DFT results

| formula | symmetry | functional | remark | result |
|---|---|---|---|---|
| InAl3P2As2 | Cm | r2SCAN meta-GGA | - | G_VRH 43.67 GPa; VRH-averaged elastic modulus E 110.4 GPa; polycrystalline Poisson's ratio ν (Hill average) 0.264; Vickers hardness (empirical model) 6.594 GPa; aggregate compressional wave velocity VP 6.065 km/s; vt (polycrystal) 3.436 km/s |
| ordered Al1.5Ga0.5S3 | Cm, monoclinic | SevenNet-0 (machine-learned potential) | - | G_VRH 15.37 GPa; VRH-averaged elastic modulus E 38.96 GPa; highest phonon frequency at q = 0 for the cell used in the calculation 477.2 cm⁻¹; mixing energy relative to Ga2S3 and Al2S3 in the I41md structure 0.892 meV/atom; polycrystalline Poisson's ratio ν (Hill average) 0.268; aggregate compressional wave velocity VP 4.609 km/s |
| Tl3AsSeS2 | Cm, monoclinic | PET-OMAD-S (machine-learned potential) | - | G_VRH 9.65 GPa; VRH-averaged elastic modulus E 25.65 GPa; highest phonon frequency at q = 0 for the cell used in the calculation 342.2 cm⁻¹; polycrystalline Poisson's ratio ν (Hill average) 0.329; aggregate compressional wave velocity VP 2.253 km/s; vt (polycrystal) 1.138 km/s |
| Sc5MnCu4 | P4/mmm, tetragonal | r2SCAN meta-GGA | doubtful | G_VRH 40.12 GPa; VRH-averaged elastic modulus E 104.0 GPa; elastic stiffness constant C11 127.7 GPa; elastic stiffness constant C12 59.03 GPa; elastic stiffness constant C13 66.20 GPa; elastic stiffness constant C33 124.4 GPa |
| Tl5In3C6 | Pm, monoclinic | PET-MAD-S 1.6 (machine-learned potential) | - | G_VRH 40.38 GPa; VRH-averaged elastic modulus E 104.0 GPa; highest phonon frequency at q = 0 for the cell used in the calculation 601.2 cm⁻¹; polycrystalline Poisson's ratio ν (Hill average) 0.288; aggregate compressional wave velocity VP 3.833 km/s; vt (polycrystal) 2.092 km/s |
| NiPt3Si8 | Pm-3m, cubic | MACE-MPA-0 (machine-learned potential) | - | G_VRH 28.75 GPa; VRH-averaged elastic modulus E 80.92 GPa; highest phonon frequency at q = 0 for the cell used in the calculation 312.2 cm⁻¹; mixing energy relative to NiSi2 and PtSi2 in the Fm-3m structure 5.948 meV/atom; polycrystalline Poisson's ratio ν (Hill average) 0.407; aggregate compressional wave velocity VP 4.907 km/s |
| ZnGa2SeTe3 | P1 | PET-OMat-S (machine-learned potential) | - | G_VRH 19.85 GPa; VRH-averaged elastic modulus E 48.93 GPa; highest phonon frequency at q = 0 for the cell used in the calculation 214.8 cm⁻¹; polycrystalline Poisson's ratio ν (Hill average) 0.232; aggregate compressional wave velocity VP 3.289 km/s; vt (polycrystal) 1.943 km/s |
| Li3Hg2In3Se8 | P-4, tetragonal | SevenNet-0 (machine-learned potential) | - | G_VRH 12.06 GPa; VRH-averaged elastic modulus E 32.01 GPa; elastic stiffness constant C11 39.76 GPa; elastic stiffness constant C12 24.11 GPa; elastic stiffness constant C13 26.59 GPa; elastic stiffness constant C33 45.11 GPa |
| In3GaP2Sb2 | Amm2 | GAM | - | G_VRH 26.61 GPa; VRH-averaged elastic modulus E 65.96 GPa; highest phonon frequency at q = 0 for the cell used in the calculation 270.3 cm⁻¹; polycrystalline Poisson's ratio ν (Hill average) 0.240; Vickers hardness (empirical model) 4.018 GPa; aggregate compressional wave velocity VP 3.980 km/s |
| CsPdTe | C2/m | SevenNet-0 (machine-learned potential) | - | G_VRH 4.57 GPa; VRH-averaged elastic modulus E 12.30 GPa; polycrystalline Poisson's ratio ν (Hill average) 0.345; aggregate compressional wave velocity VP 1.889 km/s; vt (polycrystal) 0.918 km/s; Debye temperature from elastic constants 91.82 K |
| Mg2La3In | P4/mmm, tetragonal | MACE-MPA-0 (machine-learned potential) | - | G_VRH 19.85 GPa; VRH-averaged elastic modulus E 51.24 GPa; elastic stiffness constant C11 53.28 GPa; elastic stiffness constant C12 35.22 GPa; elastic stiffness constant C13 34.40 GPa; elastic stiffness constant C33 53.17 GPa |
| CsRbPdH4 | I-4m2 | HISS | - | G_VRH 5.67 GPa; VRH-averaged elastic modulus E 14.88 GPa; highest phonon frequency at q = 0 for the cell used in the calculation 1897 cm⁻¹; mixing energy relative to Rb2PdH4 and Cs2PdH4 in the I4/mmm structure 6.451 meV/atom; polycrystalline Poisson's ratio ν (Hill average) 0.312; aggregate compressional wave velocity VP 2.489 km/s |
| Sr4Pt2Cd6Al7Ga | I-42m, tetragonal | PET-MAD-S 1.6 (machine-learned potential) | - | G_VRH 23.31 GPa; VRH-averaged elastic modulus E 61.71 GPa; highest phonon frequency at q = 0 for the cell used in the calculation 314.7 cm⁻¹; mixing energy relative to Sr2PtCd3Ga4 and Sr2PtCd3Al4 in the P-4m2 structure -1.070 meV/atom; polycrystalline Poisson's ratio ν (Hill average) 0.324; aggregate compressional wave velocity VP 3.835 km/s |
| Sr2HfZrO6 | P4/m, tetragonal | SevenNet-0 (machine-learned potential) | - | G_VRH 91.18 GPa; VRH-averaged elastic modulus E 228.0 GPa; highest phonon frequency at q = 0 for the cell used in the calculation 755.3 cm⁻¹; polycrystalline Poisson's ratio ν (Hill average) 0.250; aggregate compressional wave velocity VP 6.574 km/s; vt (polycrystal) 3.795 km/s |
| Ca4Rh4SnSi2GeN4 | Pm, monoclinic | PET-OMAD-S (machine-learned potential) | - | G_VRH 41.32 GPa; VRH-averaged elastic modulus E 110.2 GPa; highest phonon frequency at q = 0 for the cell used in the calculation 925.9 cm⁻¹; mixing energy relative to Ca2Rh2SiGeN2 and Ca2Rh2SnSiN2 in the P21/m structure 2.591 meV/atom; polycrystalline Poisson's ratio ν (Hill average) 0.333; aggregate compressional wave velocity VP 5.449 km/s |
| AuCu4 | I4/m, tetragonal | EAM (force field) | - | G_VRH 49.11 GPa; VRH-averaged elastic modulus E 136.2 GPa; elastic stiffness constant C11 251.1 GPa; elastic stiffness constant C12 159.1 GPa; elastic stiffness constant C13 186.5 GPa; elastic stiffness constant C33 233.7 GPa |
| HfZn3Al2Ga | C2/m | SevenNet-0 (machine-learned potential) | - | G_VRH 29.78 GPa; VRH-averaged elastic modulus E 79.24 GPa; highest phonon frequency at q = 0 for the cell used in the calculation 292.2 cm⁻¹; mixing energy relative to HfZn3Ga3 and HfZn3Al3 in the R-3m structure -4.815 meV/atom; polycrystalline Poisson's ratio ν (Hill average) 0.331; aggregate compressional wave velocity VP 4.272 km/s |
| Li2IrI5Br | Cm, monoclinic | r2SCAN+D3(BJ) | - | G_VRH 5.15 GPa; VRH-averaged elastic modulus E 14.01 GPa; polycrystalline Poisson's ratio ν (Hill average) 0.359 |
| NaAgTa2N4 | I-4, tetragonal | PET-OMAD-S (machine-learned potential) | - | G_VRH 34.09 GPa; VRH-averaged elastic modulus E 91.68 GPa; highest phonon frequency at q = 0 for the cell used in the calculation 932.8 cm⁻¹; mixing energy relative to NaTaN2 and AgTaN2 in the I-42d structure 4.803 meV/atom; polycrystalline Poisson's ratio ν (Hill average) 0.345; aggregate compressional wave velocity VP 4.316 km/s |
| BeZn3TeS3 | R3m, rhombohedral | PET-MAD-S 1.6 (machine-learned potential) | - | G_VRH 36.13 GPa; VRH-averaged elastic modulus E 92.43 GPa; highest phonon frequency at q = 0 for the cell used in the calculation 493.4 cm⁻¹; mixing energy relative to BeZn3Te4 and BeZn3S4 in the P-43m structure 63.20 meV/atom; polycrystalline Poisson's ratio ν (Hill average) 0.279; aggregate compressional wave velocity VP 5.176 km/s |
| MgHfPt2Bi2 | I-42d, tetragonal | PET-OMat-S (machine-learned potential) | - | G_VRH 39.27 GPa; VRH-averaged elastic modulus E 103.2 GPa; elastic stiffness constant C11 139.6 GPa; elastic stiffness constant C12 68.75 GPa; elastic stiffness constant C13 67.55 GPa; elastic stiffness constant C33 144.3 GPa |
| BaMgGe | Pnma, orthorhombic | PET-OMAD-S (machine-learned potential) | - | G_VRH 25.26 GPa; VRH-averaged elastic modulus E 61.17 GPa; highest phonon frequency at q = 0 for the cell used in the calculation 228.5 cm⁻¹; polycrystalline Poisson's ratio ν (Hill average) 0.211; aggregate compressional wave velocity VP 3.816 km/s; vt (polycrystal) 2.311 km/s |
| Mg2ZnHgSi4As8 | Pm, monoclinic | DFT (PBEsol) | - | G_VRH 22.26 GPa; VRH-averaged elastic modulus E 59.34 GPa; highest phonon frequency at q = 0 for the cell used in the calculation 443.6 cm⁻¹; mixing energy relative to MgHgSi2As4 and MgZnSi2As4 in the Ama2 structure 1.386 meV/atom; polycrystalline Poisson's ratio ν (Hill average) 0.333; aggregate compressional wave velocity VP 4.403 km/s |
| Y2FeC2 | C2/m, monoclinic | r2SCAN meta-GGA | doubtful | G_VRH 61.66 GPa; VRH-averaged elastic modulus E 154.5 GPa; polycrystalline Poisson's ratio ν (Hill average) 0.253; aggregate compressional wave velocity VP 5.881 km/s; vt (polycrystal) 3.383 km/s; Debye temperature from elastic constants 445.0 K |